Calculated properties

| Crystal | Space group | Theory | Remark | net magnetic moment μ [μ_B/atom] |
|---|---|---|---|---|
| SrGeF4 | P4/nmm | r2SCAN+rVV10 | - | 0.00 |
| H4InO4Rb | C2 | GGA-PBEsol | - | 0.00 |
| Cd2SeCl2 | I-4m2 | r2SCAN+rVV10 | - | 0.00 |
| SrFeAsH | P4/nmm | r²SCAN | - | 0.00 |
| BiLaNb2O8 | P2 | r²SCAN | - | 0.00 |
| InPbRh3Se2 | R-3m | r²SCAN | - | 0.00 |
| CdHfO3 | Cmcm | GGA-PBE | - | 0.00 |
| GeO4Ra2 | Pnma | r²SCAN | - | 0.00 |
| Ba2I2O | Ibam | r2SCAN+rVV10 | - | 0.00 |
| SiTa | P2_13 | r²SCAN | - | 0.00 |
| Ni2PdZn2 | I4/mmm | r²SCAN | - | 0.00 |
| B4Nd | P4/mbm | r2SCAN+rVV10 | 4f moments left out | 0.00 |
| Li6Hg | R-3 | r²SCAN | - | 0.00 |
| CaGe2As2 | R-3m | r²SCAN | - | 0.00 |
| RhSiSr | P2_13 | r²SCAN | - | 0.00 |
| FGeSr | R-3m | r²SCAN | - | 0.00 |
| AlI2Pd5 | I4/mmm | rev-vdW-DF2 | - | 0.00 |
| Au2Pb3Tl | P-4m2 | r²SCAN | - | 0.00 |
| Al2Pt2Y | I4/mmm | GGA-PBE | - | 0.00 |
| Br6NaRb2Tl | Fm-3m | r2SCAN+rVV10 | - | 0.00 |
| AlHfPt2 | P6_3/mmc | r²SCAN | - | 0.00 |
| AlF5K2 | P4/mmm | r2SCAN+rVV10 | - | 0.00 |
| BaF6Pb2 | P-31m | r²SCAN | - | 0.00 |
| Lu3O6Sb | R3 | r2SCAN+rVV10 | - | 0.00 |
| Rb3C6H2 | R-3m | r2SCAN+rVV10 | - | 0.00 |
| BHO4Zn2 | P2_1 | r²SCAN | - | 0.00 |
| Y4BCF | R-3m | r²SCAN | - | 0.00 |
| LaFeRuGe2 | I-4m2 | r²SCAN | - | 0.00 |
| BLi2 | Cmcm | r²SCAN | - | 0.00 |
| H4Si5 | Imma | r2SCAN+rVV10 | - | 0.00 |
| CaTi3N4 | C2/m | r²SCAN | - | 0.00 |
| Na3NbO4 | C2/m | r2SCAN+rVV10 | - | 0.00 |